{"formula": "HfSeS", "sg": "#156", "xc": "DD-r2SCANH with spin-orbit coupling", "E_g^dir − E_g (DD-r2SCANH) [eV]": 0.91}
{"formula": "CaYCuSe₃", "sg": "#63", "xc": "DD-r2SCANH with spin-orbit coupling", "E_g^dir − E_g (DD-r2SCANH) [eV]": 0.27}
{"formula": "Ba₂LaBiO₆", "sg": "#12", "xc": "DD-r2SCANH with spin-orbit coupling", "E_g^dir − E_g (DD-r2SCANH) [eV]": 0.34}
{"formula": "La₂TiO₅", "sg": "#63", "xc": "DD-r2SCANH with spin-orbit coupling", "E_g^dir − E_g (DD-r2SCANH) [eV]": 0.07}
{"formula": "Lu2WO6", "sg": "P2/c", "xc": "DD-r2SCANH with spin-orbit coupling", "E_g^dir − E_g (DD-r2SCANH) [eV]": 0.00}
{"formula": "zircon-type holmium phosphate", "xc": "DD-r2SCANH", "remark": "4f levels left out", "E_g^dir − E_g (DD-r2SCANH) [eV]": 0.00}
{"formula": "Li2Ga3SbO8", "sg": "R-3m", "xc": "DD-r2SCANH with spin-orbit coupling", "E_g^dir − E_g (DD-r2SCANH) [eV]": 0.06}
{"formula": "AgTa₃O₈", "sg": "#72", "xc": "DD-r2SCANH with spin-orbit coupling", "E_g^dir − E_g (DD-r2SCANH) [eV]": 0.00}
{"formula": "LiSr4Si4N8F", "sg": "P4nc", "xc": "DD-r2SCANH with spin-orbit coupling", "E_g^dir − E_g (DD-r2SCANH) [eV]": 0.00}
{"formula": "K₂TiSi₃O₉", "sg": "#146", "xc": "DD-r2SCANH", "E_g^dir − E_g (DD-r2SCANH) [eV]": 0.05}
{"formula": "Ba3ZnNb2O9", "sg": "Cmmm", "xc": "DD-r2SCANH with spin-orbit coupling", "E_g^dir − E_g (DD-r2SCANH) [eV]": 0.34}
{"formula": "CuBC4N4", "sg": "P-43m", "xc": "DD-r2SCANH with spin-orbit coupling", "E_g^dir − E_g (DD-r2SCANH) [eV]": 0.12}